DFT results

TlScF6 [R-3], +1.2% uniaxial strain along [0001] by WC => cell volume per atom 16.3 Å^3/atom
In2AuTi [P4/mmm] by PBEsol+DMFT => largest paramagnetic-state d-shell local moment at long times 0.254 μB, largest unscreened (instantaneous) d-shell local moment 1.713 μB, mass enhancement m*/m 1.234